| formula | system | functional | remark | result |
|---|---|---|---|---|
| amorphous InGaZnO4 | O atom (bonded to 1 In and 2 Ga; 3.12 Å from the defect) at an O vacancy holding two H (charge +2; as one H on metal and a hydroxyl; the missing O was bonded to 3 In and 1 Ga; nearest metals In at 2.1 Å, In at 2.2 Å, Ga at 2.3 Å, In at 2.4 Å and Ga at 3.4 Å) | r2SCAN meta-GGA | not checked against measurements; a learned potential made the glass; without the cell's charged background, about 0.2 eV higher per unit of positive charge; with the core hole its sign may differ | initial-state O 1s core-level binding energy shift relative to the O average in the defect-free film 0.33 eV; O 1s BE shift (initial state only, same atom, defective minus pristine) 0.08 eV |
| amorphous indium gallium zinc oxide with an atomic ratio of In:Ga:Zn = 1:3:2 | O atom (bonded to 3 In and 1 Ga; 3.92 Å from the defect) at an O vacancy (charge 0; the missing O was bonded to 1 In and 3 Ga; nearest metals Ga at 1.4 Å, Ga at 1.5 Å, Ga at 2.4 Å, In at 2.4 Å and Ga at 3.2 Å) | r2SCAN meta-GGA | not checked against measurements; a learned potential made the glass; with the core hole its sign may differ | initial-state O 1s core-level binding energy shift relative to the O average in the defect-free film 0.09 eV; O 1s BE shift (initial state only, same atom, defective minus pristine) -0.11 eV |
| amorphous In-Ga-Zn oxide (In:Ga:Zn = 2:1:1) | O atom (bonded to 1 In, 1 Ga and 2 Zn; 2.91 Å from the defect) at interstitial H (charge -1; as H on metal; nearest metals Zn at 1.6 Å, In at 2.0 Å, In at 2.4 Å, Zn at 2.8 Å and Ga at 3.7 Å) | r2SCAN meta-GGA | not checked against measurements; a learned potential made the glass; usually not the lowest form at this charge; includes a lasting rearrangement of the glass; without the cell's charged background, about 0.2 eV higher per unit of positive charge; with the core hole its sign may differ | initial-state O 1s core-level binding energy shift relative to the O average in the defect-free film 0.25 eV; O 1s BE shift (initial state only, same atom, defective minus pristine) -0.04 eV |
| amorphous indium-zinc oxide (1:2 In:Zn) | interstitial H (charge -1) | r2SCAN meta-GGA | not checked against measurements; a learned potential made the glass; without the cell's charged background, about 0.2 eV higher per unit of positive charge; with the core hole its sign may differ; some sites may ionize in a larger cell; some sites aren't minima in HSE06; some sites include a lasting rearrangement of the glass; most sites probably have a lower form | initial-state O 1s ⟨EB(with defect) − EB(without defect)⟩ over the same O atoms within 4 Å of the defect (average of 8 sites) -0.11 eV; initial-state ΔEB(O 1s) (mean for the defect's O neighbors within 4 Å, referenced to the same atoms in the defect-free cell, lowest of 8 sites) -0.29 eV; initial-state O 1s core-electron binding energy shift (ΔCEBE) from the same atoms in the defect-free host, averaged over O within 4 Å of the defect, maximum of 8 sites sampled 0.02 eV |
| amorphous indium gallium zinc oxide with an atomic ratio of In:Ga:Zn = 10:1:1 | O atom (bonded to 3 In and 1 Zn; 3.70 Å from the defect) at interstitial H (charge +1; as a hydroxyl; nearest metals In at 2.5 Å, In at 2.7 Å, Zn at 2.7 Å, In at 2.9 Å and In at 3.1 Å) | r2SCAN meta-GGA | not checked against measurements; a learned potential made the glass; without the cell's charged background, about 0.2 eV higher per unit of positive charge; with the core hole its sign may differ | initial-state O 1s core-level binding energy shift relative to the O average in the defect-free film 0.11 eV; O 1s BE shift (initial state only, same atom, defective minus pristine) 0.06 eV |
| amorphous In-Ga-Zn oxide (In:Ga:Zn = 4:1:1) | O atom (neighbours Ga at 1.80 Å (which has 4 O), Ga at 1.92 Å (5 O), In at 2.11 Å (5 O); 3.92 Å from the defect) at interstitial H (charge -1; as H on metal; nearest metals In at 1.8 Å, Zn at 2.1 Å, In at 2.6 Å, Zn at 2.8 Å and In at 3.0 Å) | r2SCAN meta-GGA | not checked against measurements; a learned potential made the glass; usually not the lowest form at this charge; without the cell's charged background, about 0.2 eV higher per unit of positive charge; with the core hole its sign may differ | initial-state O 1s core-level binding energy shift relative to the O average in the defect-free film -0.29 eV; O 1s BE shift (initial state only, same atom, defective minus pristine) -0.51 eV |